First-principles data

transition-state theory on HSE06-D3(BJ)//r2SCAN+rVV10 predicts that HfCl4 adsorbed on a full inhibitor layer of p-toluidine (bound by toluidine + OH* → C7H8N* + H2O; 4.2 per nm²) on amorphous HfO$_2$ surface with an OH density of 6.7 nm⁻² (supercell area of 1.19 nm²) (remark: not checked against measurements; one patch of a glass that a learned potential made; with estimated vibrations) has a lg(k$_{des}$/s⁻¹), molecular desorption, T = 150 °C of 11.9 and a lg(k$_{des}$/s⁻¹), molecular desorption, T = 250 °C of 12.8.
rev-vdW-DF2//r2SCAN+rVV10 gives the reaction O-[C3H9Si]* + Si(OH)(OtBu)3 → O-Si(OtBu)3* + [C3H9Si]OH (Si(OH)(OtBu)3 = tris(tert-butoxy)(hydroxy)silane) at a full inhibitor layer of (dimethylamino)trimethylsilane (bound by SiMe3(NMe2) + H* → SiC3H9* + C2H7N; 0.7 per nm²) on methylated amorphous SiO2 (a model of SiOCH), with 2.8 Si-CH3 and 1.4 OH per nm² (1.45 nm² cell) (remark: not checked against measurements; one patch of a glass that a learned potential made; the slab may have a lower form) a reaction energy with the products still adsorbed, referenced to the separated reactants of -0.72 eV and a ΔE, separated reactants → separated products of -0.21 eV.
transition-state theory on optB88-vdW//r2SCAN+rVV10 gives the reaction [C4H9S]* + ZnEt2 → Et* + [C4H9S]ZnEt (ZnEt2 = diethylzinc) at a full inhibitor layer of butanethiol (bound by BuSH → C4H9S* + ½ H2; 5.6 per nm²), less one molecule per cell, on bare TiN(100) (1.78 nm² cell, gas at 10 Pa) (remark: not checked against measurements; the reference layer relaxed to a lower form; with estimated vibrations) a log₁₀ of the net reaction rate per surface site (s⁻¹) at 150 °C, side reactions ignored of -9.4, a log₁₀ of the net reaction rate per surface site (s⁻¹) at 250 °C, side reactions ignored of -6.7 and a log₁₀ of the net reaction rate per surface site (s⁻¹) at 350 °C, side reactions ignored of -4.9.
optB88-vdW//r2SCAN+rVV10 predicts that the reaction Ta(NtBu)(NMe2)3 → C10H26N4Ta* + H* (by C-H scission; Ta(NtBu)(NMe2)3 = (tert-butylimido)tris(dimethylamido)tantalum) at a full inhibitor layer of butanethiol (bound by BuSH → C4H9S* + ½ H2; 6.1 per nm²), less one molecule per cell, on bare W(110) surface (supercell area of 1.48 nm²) (remark: not checked against measurements; from a constrained structure, not a true saddle; the reference layer relaxed to a lower form) has an apparent activation energy relative to the separated reactants of 2.23 eV, a surface reaction barrier starting from the adsorbed state of 3.20 eV and a change in transition-state energy due to the inhibitor (inhibited − uninhibited, most favorable site on each) of 5.49 eV.